Relaxed structures from a DFT study of the reaction O-H* + SiH3(NsBu2) → O-SiH2(NsBu2)* + H2 (first ligand exchange; NsBu2 = di-sec-butylamido) on α-cristobalite SiO2(101) with 4.9 single silanols per nm²

They can include metastable forms, forms that only their symmetry keeps from distorting, and reference structures, such as a clean host or a free molecule. Many lattices were held, and may come from another functional. Learned potentials proposed many of the starting structures, and made any amorphous part.

A slab (8 C, 37 H, 1 N, 64 O and 33 Si atoms), relaxed in r2SCAN+rVV10 with the first 40 atoms held:
143
Lattice="12.8567 0 0 -2.0524 12.6918 0 0 0 27.5" pbc="T T F"
H 7.08 2.814 6
H 3.353 5.987 6
H -0.375 9.16 6
H 8.755 12.333 6
H 1.73 0.184 6.474
H 10.859 3.357 6.474
H 7.132 6.53 6.474
H 3.405 9.703 6.474
O 5.86 1.102 7.332
O 2.133 4.275 7.332
O 11.262 7.448 7.332
O 7.535 10.621 7.332
Si 6.589 2.542 7.355
Si 2.862 5.715 7.355
Si -0.866 8.888 7.355
Si 8.264 12.061 7.355
Si 2.254 0.294 7.843
O 9.266 0.518 7.774
Si 11.383 3.467 7.843
O 5.539 3.691 7.774
Si 7.656 6.64 7.843
O 1.812 6.864 7.774
Si 3.929 9.813 7.843
O 10.942 10.037 7.774
O 0 2.816 7.898
O 9.129 5.989 7.898
O 5.402 9.162 7.898
O 1.675 12.335 7.898
Si 5.232 0.017 8.345
O 2.383 1.84 8.29
Si 1.505 3.19 8.345
O 11.512 5.013 8.29
Si 10.634 6.363 8.345
O 7.785 8.186 8.29
Si 6.907 9.536 8.345
O 4.058 11.358 8.29
O 7.806 2.577 8.414
O 4.078 5.75 8.414
O 0.351 8.923 8.414
O 9.48 12.096 8.414
Si 10.776 11.238 8.85
Si 9.108 1.721 8.85
O 10.409 2.677 8.863
Si 5.377 4.892 8.855
O 6.68 5.847 8.864
Si 1.649 8.067 8.854
O 2.955 9.018 8.866
O -0.773 12.187 8.867
O 5.268 0.624 9.839
O 1.545 3.835 9.822
O 10.675 7.01 9.82
O 6.915 10.161 9.833
O 8.934 1.152 10.35
O 10.531 10.666 10.34
O 5.183 4.314 10.352
O 1.436 7.513 10.357
O 0.141 2.102 11.198
O 9.195 5.336 11.191
Si 4.623 0.362 11.292
Si 0.886 3.54 11.258
Si 9.997 6.743 11.253
O 5.488 8.51 11.296
Si 6.273 9.928 11.294
O 1.785 11.635 11.278
O 3.595 1.571 11.608
O -0.173 4.709 11.606
O 8.986 7.948 11.603
O 5.271 11.144 11.643
Si 9.425 1.378 11.877
Si 5.664 4.513 11.889
Si 1.918 7.675 11.894
Si 11.053 10.833 11.86
O -0.337 10.181 12.003
O 10.897 0.76 12.118
O 7.145 3.911 12.114
O 3.395 7.062 12.084
O 9.549 2.947 12.246
Si 8.687 4.308 12.345
O 5.77 6.076 12.279
O -1.656 12.389 12.276
O 5.773 0.387 12.427
Si 12.451 1.097 12.355
O 2.041 3.564 12.391
O 11.153 6.722 12.387
Si 4.927 7.451 12.395
O 2.008 9.221 12.365
O 7.455 9.936 12.4
Si 1.177 10.611 12.379
Si 3.364 2.697 12.748
Si -0.39 5.846 12.74
O 8.373 0.622 12.831
O 4.627 3.704 12.835
O 0.889 6.83 12.818
Si 8.761 9.058 12.763
O 10.037 10.053 12.85
Si 5.084 12.276 12.798
O -0.164 1.814 13.805
O 8.905 5.027 13.797
O 1.295 11.4 13.792
O 5.032 8.09 13.886
H 0.752 1.783 14.124
H 9.806 4.977 14.148
O 3.017 1.959 14.162
O -0.724 5.13 14.169
H 8.668 7.383 14.238
H 5.917 8.275 14.225
O 8.459 8.325 14.183
H 3.381 1.068 14.267
H -0.431 4.214 14.266
O 5.015 11.628 14.275
H 4.382 10.918 14.431
H -0.516 9.176 14.615
H 1.004 10.997 14.649
H -1.081 11.768 14.792
H 1.092 8.465 14.884
C 0.095 8.599 15.315
H -0.359 7.609 15.407
H 3.176 10.039 15.791
C -1.405 11.727 15.834
H 10.852 10.822 15.968
H 10.794 12.582 16.012
H 2.671 12.367 16.32
N 0.745 10.669 16.509
H 2.392 0.008 16.592
C 0.192 9.293 16.666
Si 2.45 10.956 16.711
C -0.216 11.771 16.79
H 0.421 6.44 17.093
H -0.821 9.399 17.071
H 2.015 8.327 17.309
C 0.988 8.464 17.677
C 0.376 7.098 17.963
H 3.026 10.741 18.063
C -0.695 11.832 18.245
H -0.675 7.193 18.255
H -1.44 12.633 18.307
H -1.234 10.908 18.491
H 1.062 9.033 18.611
H 0.904 6.601 18.78
H 3.023 0.298 19.021
H 1.115 11.256 19.315
C 0.405 12.084 19.265
H -0.011 12.217 20.267

A slab (8 C, 37 H, 1 N, 64 O and 33 Si atoms), relaxed in r2SCAN+rVV10 with the first 40 atoms held:
143
Lattice="12.8567 0 0 -2.0524 12.6918 0 0 0 27.5" pbc="T T F"
H 7.08 2.814 6
H 3.353 5.987 6
H -0.375 9.16 6
H 8.755 12.333 6
H 1.73 0.184 6.474
H 10.859 3.357 6.474
H 7.132 6.53 6.474
H 3.405 9.703 6.474
O 5.86 1.102 7.332
O 2.133 4.275 7.332
O 11.262 7.448 7.332
O 7.535 10.621 7.332
Si 6.589 2.542 7.355
Si 2.862 5.715 7.355
Si -0.866 8.888 7.355
Si 8.264 12.061 7.355
Si 2.254 0.294 7.843
O 9.266 0.518 7.774
Si 11.383 3.467 7.843
O 5.539 3.691 7.774
Si 7.656 6.64 7.843
O 1.812 6.864 7.774
Si 3.929 9.813 7.843
O 10.942 10.037 7.774
O 0 2.816 7.898
O 9.129 5.989 7.898
O 5.402 9.162 7.898
O 1.675 12.335 7.898
Si 5.232 0.017 8.345
O 2.383 1.84 8.29
Si 1.505 3.19 8.345
O 11.512 5.013 8.29
Si 10.634 6.363 8.345
O 7.785 8.186 8.29
Si 6.907 9.536 8.345
O 4.058 11.358 8.29
O 7.806 2.577 8.414
O 4.078 5.75 8.414
O 0.351 8.923 8.414
O 9.48 12.096 8.414
Si 9.106 1.72 8.852
O 10.409 2.676 8.866
Si 5.377 4.888 8.853
O 6.679 5.847 8.867
Si 1.652 8.067 8.858
O 2.955 9.022 8.866
Si 10.778 11.239 8.853
O -0.773 12.192 8.867
O 5.267 0.669 9.814
O 1.532 3.83 9.826
O 10.664 7.005 9.824
O 6.893 10.177 9.83
O 5.181 4.279 10.338
O 10.556 10.673 10.35
O 8.921 1.151 10.353
O 1.472 7.515 10.369
Si 4.583 0.413 11.245
O 0.073 2.165 11.237
O 9.177 5.352 11.22
O 1.748 11.687 11.202
Si 0.862 3.582 11.267
Si 9.979 6.76 11.258
O 5.472 8.522 11.287
Si 6.251 9.943 11.292
O 3.548 1.614 11.557
O -0.15 4.796 11.6
O 8.969 7.973 11.589
O 5.236 11.143 11.666
Si 9.394 1.377 11.887
Si 5.649 4.496 11.874
Si 1.927 7.727 11.913
Si 11.057 10.869 11.878
O 10.861 0.76 12.148
O 7.129 3.903 12.132
O -0.323 10.255 12.067
O 5.757 6.066 12.211
O 3.394 7.114 12.187
O 9.522 2.945 12.257
O 2.036 9.292 12.309
O -1.679 12.433 12.274
O 5.741 0.456 12.37
Si 12.41 1.128 12.38
O 2.016 3.593 12.403
Si 8.669 4.311 12.362
O 11.131 6.763 12.396
Si 4.956 7.453 12.4
O 7.442 9.97 12.386
Si 1.208 10.677 12.358
Si 3.334 2.709 12.733
Si -0.392 5.916 12.748
Si 8.747 9.09 12.745
O 8.334 0.613 12.837
O 4.605 3.708 12.831
O 0.862 6.934 12.844
O 10.03 10.072 12.845
Si 5.01 12.302 12.773
O -0.209 1.824 13.838
O 8.889 5.014 13.822
O 1.371 11.482 13.76
O 5.216 8.037 13.889
O 3.007 1.928 14.128
H 6.138 8.189 14.143
H 3.279 0.998 14.155
H 0.702 1.78 14.165
H 9.796 4.975 14.16
O -0.727 5.184 14.167
H 8.692 7.432 14.247
O 8.4 8.347 14.155
O 4.747 11.647 14.224
H -0.391 4.287 14.287
H 1.932 11.181 14.516
H 3.024 8.912 14.658
H 7.995 11.891 14.763
H 8.489 11.497 15.158
H 1.418 9.087 15.399
H 5.608 0.85 15.461
C 2.465 8.844 15.593
Si 4.161 12.203 15.659
H 0.126 11.038 15.796
H 2.502 7.805 15.93
H 5.125 9.718 15.969
N 2.855 11.211 16.238
H 3.707 0.195 16.51
H 4.637 7.358 16.458
H 5.343 12.3 16.541
C 3.071 9.785 16.627
C 0.411 11.179 16.839
C 4.551 9.489 16.878
C 1.753 11.898 16.979
C 4.829 8.047 17.282
H 0.424 10.203 17.332
H -0.367 11.775 17.322
H 5.875 7.928 17.575
H 2.553 9.631 17.583
H 4.911 10.165 17.662
H 4.208 7.748 18.132
H 5.232 1.28 18.215
C 2.053 12.133 18.466
H 4.193 12.543 18.457
C 5.307 0.328 18.75
H 1.156 12.588 18.902
H 2.169 11.166 18.972
H 5.381 0.554 19.817

A slab (8 C, 37 H, 1 N, 64 O and 33 Si atoms), relaxed in r2SCAN+rVV10 with the first 40 atoms held:
143
Lattice="12.8567 0 0 -2.0524 12.6918 0 0 0 27.5" pbc="T T F"
H 7.08 2.814 6
H 3.353 5.987 6
H -0.375 9.16 6
H 8.755 12.333 6
H 1.73 0.184 6.474
H 10.859 3.357 6.474
H 7.132 6.53 6.474
H 3.405 9.703 6.474
O 5.86 1.102 7.332
O 2.133 4.275 7.332
O 11.262 7.448 7.332
O 7.535 10.621 7.332
Si 6.589 2.542 7.355
Si 2.862 5.715 7.355
Si -0.866 8.888 7.355
Si 8.264 12.061 7.355
Si 2.254 0.295 7.843
O 9.267 0.518 7.773
Si 11.383 3.467 7.843
O 5.539 3.691 7.773
Si 7.656 6.64 7.843
O 1.812 6.864 7.773
Si 3.929 9.813 7.843
O 10.941 10.037 7.773
O 0 2.816 7.898
O 9.129 5.989 7.898
O 5.402 9.162 7.898
O 1.675 12.335 7.898
Si 5.232 0.017 8.345
O 2.383 1.84 8.29
Si 1.505 3.19 8.345
O 11.512 5.013 8.29
Si 10.634 6.363 8.345
O 7.785 8.186 8.29
Si 6.907 9.536 8.345
O 4.058 11.358 8.29
O 7.806 2.577 8.414
O 4.078 5.75 8.414
O 0.351 8.923 8.414
O 9.481 12.096 8.414
Si 10.777 11.238 8.849
Si 9.106 1.72 8.853
O 10.409 2.676 8.864
Si 5.378 4.892 8.856
O 6.681 5.847 8.865
Si 1.651 8.068 8.856
O 2.956 9.019 8.866
O -0.774 12.19 8.867
O 5.269 0.633 9.835
O 1.529 3.819 9.83
O 10.666 7.002 9.825
O 6.924 10.171 9.825
O 10.537 10.659 10.335
O 8.918 1.156 10.354
O 5.178 4.329 10.359
O 1.454 7.518 10.366
O 0.082 2.139 11.244
O 9.194 5.316 11.203
O 5.439 8.507 11.222
O 1.72 11.685 11.244
Si 4.599 0.388 11.279
Si 0.865 3.558 11.273
Si 9.973 6.736 11.25
Si 6.236 9.922 11.257
O 3.593 1.618 11.582
O -0.157 4.767 11.604
O 8.936 7.927 11.579
O 5.228 11.134 11.59
Si 9.379 1.364 11.894
Si 5.639 4.535 11.9
Si 1.898 7.73 11.911
Si 11.021 10.838 11.868
O 10.851 0.755 12.144
O 7.117 3.939 12.144
O -0.365 10.205 12.052
O 3.369 7.124 12.174
O 9.496 2.929 12.287
O 5.738 6.102 12.288
O 1.992 9.286 12.334
O -1.704 12.398 12.273
O 5.742 0.384 12.422
Si 12.403 1.104 12.382
O 2.018 3.574 12.407
Si 8.666 4.309 12.367
O 11.121 6.745 12.395
Si 4.922 7.491 12.383
O 7.39 9.914 12.39
Si 1.152 10.671 12.376
Si -0.405 5.891 12.744
Si 8.706 9.042 12.733
O 8.321 0.587 12.828
Si 3.348 2.71 12.753
O 4.596 3.739 12.848
O 0.844 6.915 12.839
O 9.975 10.04 12.811
Si 5.032 12.236 12.772
O -0.216 1.79 13.845
O 8.895 5.043 13.811
O 5.159 8.206 13.832
O 1.317 11.48 13.769
O 8.377 8.299 14.147
H 3.327 1.022 14.21
H 0.683 1.712 14.198
O 3.032 1.944 14.154
H 9.795 4.988 14.163
O -0.732 5.166 14.169
H 8.656 7.377 14.231
H 6.073 8.2 14.156
H 4.886 10.533 14.202
O 4.892 11.499 14.206
H -0.408 4.263 14.283
H 0.25 8.986 14.735
H 1.131 11.074 14.657
H -1.545 10.696 14.789
H 2.299 7.753 14.908
H 2.743 9.46 14.994
H 11.088 7.784 15.384
C 2.213 8.658 15.512
C 0.735 8.982 15.724
H -0.659 12.666 15.902
Si -0.96 11.216 16.037
H 2.964 11.59 16.039
H 0.446 6.913 16.153
N 0.543 10.363 16.259
C 11.402 7.855 16.431
C 0.063 7.868 16.533
H 2.728 8.458 16.455
H 3.871 0.103 16.651
H 10.942 8.754 16.849
C 2.383 11.892 16.913
H 10.98 7 16.966
H 10.893 11.091 17.126
C 1.434 10.788 17.377
H 0.387 7.938 17.579
H 2.028 9.914 17.663
H 3.084 12.159 17.709
H -0.002 12.06 18.38
C 0.674 11.231 18.632
H -0.836 9.663 18.69
C -0.088 10.122 19.34
H 1.409 11.663 19.321
H 0.594 9.333 19.673
H -0.609 10.505 20.221

A slab (8 C, 37 H, 1 N, 64 O and 33 Si atoms), relaxed in r2SCAN+rVV10 with the first 40 atoms held:
143
Lattice="12.8567 0 0 -2.0524 12.6918 0 0 0 27.5" pbc="T T F"
H 7.08 2.814 6
H 3.353 5.987 6
H -0.375 9.16 6
H 8.755 12.333 6
H 1.73 0.184 6.474
H 10.859 3.357 6.474
H 7.132 6.53 6.474
H 3.405 9.703 6.474
O 5.86 1.102 7.332
O 2.133 4.275 7.332
O 11.262 7.448 7.332
O 7.535 10.621 7.332
Si 6.589 2.542 7.355
Si 2.862 5.715 7.355
Si -0.866 8.888 7.355
Si 8.264 12.061 7.355
Si 2.254 0.295 7.843
O 9.267 0.518 7.773
Si 11.383 3.467 7.843
O 5.539 3.691 7.773
Si 7.656 6.64 7.843
O 1.812 6.864 7.773
Si 3.929 9.813 7.843
O 10.941 10.037 7.773
O 0 2.816 7.898
O 9.129 5.989 7.898
O 5.402 9.162 7.898
O 1.675 12.335 7.898
Si 5.232 0.017 8.345
O 2.383 1.84 8.29
Si 1.505 3.19 8.345
O 11.512 5.013 8.29
Si 10.634 6.363 8.345
O 7.785 8.186 8.29
Si 6.907 9.536 8.345
O 4.058 11.358 8.29
O 7.806 2.577 8.414
O 4.078 5.75 8.414
O 0.351 8.923 8.414
O 9.481 12.096 8.414
Si 9.106 1.719 8.854
O 10.408 2.675 8.865
Si 5.379 4.891 8.855
O 6.68 5.849 8.865
Si 1.651 8.065 8.854
O 2.954 9.021 8.866
Si 10.781 11.239 8.854
O -0.774 12.195 8.865
O 5.252 0.678 9.815
O 1.512 3.822 9.829
O 10.648 7.001 9.826
O 6.916 10.181 9.822
O 8.918 1.137 10.35
O 5.19 4.313 10.352
O 1.463 7.491 10.354
O 10.587 10.671 10.354
Si 4.561 0.434 11.247
O 9.178 5.35 11.25
O 5.45 8.527 11.246
O 1.735 11.702 11.203
O 0.039 2.184 11.271
Si 0.835 3.597 11.272
Si 9.963 6.767 11.264
Si 6.233 9.945 11.259
O 3.537 1.637 11.579
O -0.172 4.82 11.592
O 8.942 7.979 11.581
O 5.217 11.157 11.586
Si 9.375 1.358 11.89
Si 5.648 4.53 11.893
Si 1.924 7.715 11.893
Si 11.06 10.879 11.892
O -0.316 10.286 12.123
O 10.84 0.744 12.167
O 7.119 3.926 12.16
O 3.391 7.103 12.161
O 2.052 9.285 12.25
O 9.496 2.925 12.252
O 5.762 6.099 12.256
O -1.692 12.444 12.28
O 5.717 0.459 12.38
Si 12.387 1.131 12.404
O 1.997 3.623 12.398
Si 8.668 4.305 12.389
O 11.12 6.797 12.398
Si 4.941 7.482 12.387
O 7.4 9.979 12.382
Si 1.231 10.669 12.355
Si 3.315 2.748 12.743
Si -0.408 5.938 12.745
Si 8.716 9.103 12.728
Si 4.98 12.281 12.732
O 8.307 0.581 12.828
O 4.588 3.744 12.832
O 0.857 6.943 12.836
O 10.005 10.075 12.821
O 5.188 8.163 13.848
O 1.502 11.381 13.8
O -0.245 1.803 13.874
O 8.911 4.971 13.856
O 8.329 8.394 14.144
H 2.418 11.339 14.118
O 4.605 11.562 14.146
H 0.653 1.728 14.231
O 2.969 2.015 14.155
H 9.828 4.96 14.17
O -0.755 5.207 14.16
H 6.102 8.125 14.169
H 3.31 1.125 14.305
H -0.364 4.341 14.322
H 8.838 7.625 14.426
H 5.035 10.726 14.358
H 7.456 11.775 14.687
H -0.788 10.262 14.79
H 9.903 11.955 15.148
H 9.281 10.344 15.472
H 10.7 8.475 15.608
C 7.829 11.909 15.705
H -0.457 12.427 15.743
C 9.251 11.38 15.821
H 9.814 0.285 15.93
Si -0.533 10.976 16.068
H 10.174 6.877 16.186
C 10.787 7.754 16.426
H 7.154 11.38 16.387
H -1.029 7.415 16.452
H 0.764 10.504 16.61
H 12.67 0.737 17.158
C 9.837 11.41 17.234
N -1.723 10.711 17.279
H 9.319 8.684 17.713
C 12.007 0.136 17.787
H 11.035 0.634 17.825
C 10.369 8.367 17.756
H 9.144 10.852 17.877
H -0.569 9.224 18.118
C 11.242 9.557 18.182
H 10.422 7.603 18.542
H 12.424 0.117 18.796
C 10.981 9.946 19.636
H 9.944 10.26 19.79
H -1.224 10.771 19.934
H 11.168 9.097 20.299

A slab (8 C, 37 H, 1 N, 64 O and 33 Si atoms), relaxed in r2SCAN+rVV10 with the first 40 atoms held:
143
Lattice="12.8567 0 0 -2.0524 12.6918 0 0 0 27.5" pbc="T T F"
H 7.08 2.814 6
H 3.353 5.987 6
H -0.375 9.16 6
H 8.755 12.333 6
H 1.73 0.184 6.474
H 10.859 3.357 6.474
H 7.132 6.53 6.474
H 3.405 9.703 6.474
O 5.86 1.102 7.332
O 2.133 4.275 7.332
O 11.262 7.448 7.332
O 7.535 10.621 7.332
Si 6.589 2.542 7.355
Si 2.862 5.715 7.355
Si -0.866 8.888 7.355
Si 8.264 12.061 7.355
Si 2.254 0.295 7.843
O 9.267 0.518 7.773
Si 11.383 3.467 7.843
O 5.539 3.691 7.773
Si 7.656 6.64 7.843
O 1.812 6.864 7.773
Si 3.929 9.813 7.843
O 10.941 10.037 7.773
O 0 2.816 7.898
O 9.129 5.989 7.898
O 5.402 9.162 7.898
O 1.675 12.335 7.898
Si 5.232 0.017 8.345
O 2.383 1.84 8.29
Si 1.505 3.19 8.345
O 11.512 5.013 8.29
Si 10.634 6.363 8.345
O 7.785 8.186 8.29
Si 6.907 9.536 8.345
O 4.058 11.358 8.29
O 7.806 2.577 8.414
O 4.078 5.75 8.414
O 0.351 8.923 8.414
O 9.481 12.096 8.414
Si 9.106 1.72 8.855
O 10.408 2.676 8.865
Si 5.378 4.893 8.854
O 6.681 5.847 8.865
Si 1.651 8.066 8.854
O 2.954 9.021 8.866
Si 10.78 11.238 8.855
O -0.774 12.194 8.866
O 5.242 0.653 9.827
O 1.517 3.826 9.826
O 10.654 7.004 9.823
O 6.936 10.177 9.821
O 8.921 1.154 10.358
O 5.178 4.334 10.358
O 1.453 7.494 10.353
O 10.582 10.663 10.353
O 0.031 2.181 11.248
O 9.169 5.353 11.231
O 5.432 8.53 11.218
Si 6.233 9.941 11.247
O 1.691 11.707 11.242
Si 4.552 0.42 11.264
Si 0.828 3.594 11.262
Si 9.963 6.767 11.256
O 5.223 11.164 11.546
O 3.554 1.648 11.589
O -0.183 4.813 11.579
O 8.946 7.982 11.57
Si 9.359 1.374 11.904
Si 5.633 4.554 11.899
Si 1.904 7.716 11.895
Si 11.029 10.879 11.897
O 10.828 0.775 12.195
O 7.103 3.948 12.157
O 3.377 7.115 12.159
O -0.357 10.274 12.165
O 9.468 2.941 12.28
O 5.75 6.122 12.277
O 2.019 9.284 12.262
O -1.714 12.447 12.264
O 5.704 0.42 12.4
Si 12.384 1.143 12.397
O 1.982 3.615 12.396
Si 8.65 4.327 12.383
O 11.113 6.787 12.394
Si 4.924 7.505 12.375
O 7.377 9.948 12.393
Si 1.189 10.664 12.387
Si 3.313 2.761 12.745
Si -0.419 5.922 12.74
Si 8.705 9.086 12.735
Si 4.983 12.253 12.726
O 8.291 0.577 12.825
O 4.573 3.771 12.838
O 0.846 6.928 12.834
O 9.966 10.094 12.834
O 8.883 5.042 13.833
O 5.162 8.228 13.822
O 1.427 11.348 13.848
O -0.206 1.826 13.855
O -0.763 5.182 14.15
O 8.364 8.328 14.138
O 4.674 11.454 14.113
H 0.711 1.786 14.169
O 2.96 2.032 14.159
H 9.773 4.949 14.204
H 8.695 7.427 14.249
H 6.065 8.171 14.169
H 4.959 10.53 14.159
H 2.33 11.297 14.193
H 3.387 1.189 14.349
H -0.397 4.3 14.295
H 7.517 12.107 14.626
H 10.077 1.769 15.043
H 6.635 1.458 15.193
H 8.085 10.59 15.341
C 7.893 11.646 15.542
H 8.952 2.963 15.711
H 8.855 12.11 15.786
C 9.847 2.367 15.926
H 10.678 3.06 16.098
H 5.973 11.269 16.382
Si 6.92 0.986 16.585
C 6.887 11.797 16.683
H 3.977 12.521 16.849
N 8.534 0.504 16.917
H 8.424 9.395 17.145
C 9.609 1.482 17.151
H 10.522 0.904 17.34
H 6.702 9.129 17.427
H 6.534 2.115 17.469
C 7.598 9.621 17.822
C 7.372 11.122 17.971
H 8.518 3.019 18.203
H 8.297 11.603 18.312
C 9.369 2.353 18.39
H 10.242 3.008 18.501
H 6.622 11.307 18.747
H 7.827 9.162 18.786
H 8.255 0.94 19.596
C 9.143 1.573 19.674
H 9.993 0.922 19.898
H 9.004 2.247 20.523

A slab (8 C, 37 H, 1 N, 64 O and 33 Si atoms), relaxed in r2SCAN+rVV10 with the first 40 atoms held:
143
Lattice="12.8567 0 0 -2.0524 12.6918 0 0 0 27.5" pbc="T T F"
H 7.08 2.814 6
H 3.353 5.987 6
H -0.375 9.16 6
H 8.755 12.333 6
H 1.73 0.184 6.474
H 10.859 3.357 6.474
H 7.132 6.53 6.474
H 3.405 9.703 6.474
O 5.86 1.102 7.332
O 2.133 4.275 7.332
O 11.262 7.448 7.332
O 7.535 10.621 7.332
Si 6.589 2.542 7.355
Si 2.862 5.715 7.355
Si -0.866 8.888 7.355
Si 8.264 12.061 7.355
Si 2.254 0.294 7.843
O 9.266 0.518 7.774
Si 11.383 3.467 7.843
O 5.539 3.691 7.774
Si 7.656 6.64 7.843
O 1.812 6.864 7.774
Si 3.929 9.813 7.843
O 10.942 10.037 7.774
O 0 2.816 7.898
O 9.129 5.989 7.898
O 5.402 9.162 7.898
O 1.675 12.335 7.898
Si 5.232 0.017 8.345
O 2.383 1.84 8.29
Si 1.505 3.19 8.345
O 11.512 5.013 8.29
Si 10.634 6.363 8.345
O 7.785 8.186 8.29
Si 6.907 9.536 8.345
O 4.058 11.358 8.29
O 7.806 2.577 8.414
O 4.078 5.75 8.414
O 0.351 8.923 8.414
O 9.48 12.096 8.414
Si 10.777 11.239 8.849
Si 9.109 1.722 8.851
O 10.41 2.678 8.865
Si 5.378 4.892 8.854
O 6.68 5.848 8.866
Si 1.65 8.064 8.852
O 2.953 9.02 8.868
O -0.773 12.19 8.868
O 5.254 0.628 9.839
O 1.534 3.834 9.824
O 10.675 7.016 9.817
O 6.901 10.165 9.834
O 1.445 7.472 10.342
O 10.541 10.667 10.34
O 8.942 1.159 10.355
O 5.189 4.313 10.352
O 0.135 2.129 11.239
O 9.184 5.35 11.186
Si 9.98 6.76 11.242
Si 4.608 0.407 11.299
Si 0.877 3.568 11.268
O 5.431 8.548 11.298
Si 6.245 9.95 11.293
O 1.737 11.703 11.32
O 3.604 1.638 11.608
O -0.173 4.75 11.609
O 8.96 7.964 11.571
O 5.263 11.183 11.644
Si 9.429 1.396 11.883
Si 5.67 4.54 11.884
Si 1.916 7.676 11.878
Si 11.049 10.839 11.865
O -0.341 10.189 12.027
O 10.896 0.775 12.14
O 7.144 3.928 12.129
O 3.382 7.051 12.119
O 9.552 2.968 12.245
O 5.784 6.11 12.241
Si 8.688 4.325 12.347
O 2.03 9.241 12.256
O -1.66 12.395 12.281
O 5.766 0.431 12.426
Si 12.451 1.104 12.382
O 2.035 3.614 12.399
O 11.127 6.752 12.385
Si 4.916 7.465 12.395
O 7.423 9.936 12.403
Si 1.181 10.611 12.379
Si -0.409 5.887 12.739
Si 8.738 9.063 12.743
O 8.369 0.654 12.837
Si 3.363 2.758 12.752
O 4.626 3.763 12.848
O 0.857 6.89 12.824
O 10.007 10.063 12.83
Si 5.074 12.316 12.798
O -0.16 1.792 13.843
O 8.913 5.05 13.795
O 1.364 11.28 13.846
O 5.056 8.079 13.894
H 9.819 5.008 14.137
H 0.758 1.774 14.155
O 3.012 2.034 14.173
O -0.754 5.181 14.169
H 8.643 7.357 14.184
H 5.95 8.278 14.203
O 8.447 8.303 14.153
H -0.399 4.295 14.316
O 4.995 11.685 14.281
H 3.46 1.2 14.359
H -0.504 8.753 14.512
H 4.338 11.003 14.459
H 1.172 10.746 14.654
H 2.221 8.222 14.786
H -1.135 10.343 14.976
C -1.005 9.312 15.311
H 10.855 8.882 15.445
H -0.028 12.282 15.664
H 3.588 9.988 15.784
Si 2.519 8.988 16.011
H 0.599 7.241 16.417
N 1.118 9.932 16.431
C -0.197 9.247 16.601
H 2.194 11.68 16.697
C 0.126 12.21 16.743
H -1.053 7.325 16.949
H 3.017 8.024 17.028
H 2.415 0.517 17.119
C -0.074 7.798 17.085
C 1.264 11.252 17.099
H -0.821 11.907 17.2
H -0.742 9.792 17.382
C 0.358 7.651 18.536
C 1.421 11.164 18.622
H 1.327 8.118 18.724
H 2.95 9.607 18.706
H 3.585 11.253 18.72
H 0.441 6.598 18.816
H 0.603 10.557 19.028
H 1.285 12.17 19.036
C 2.767 10.619 19.076
H -0.372 8.117 19.204
H 2.829 10.579 20.167
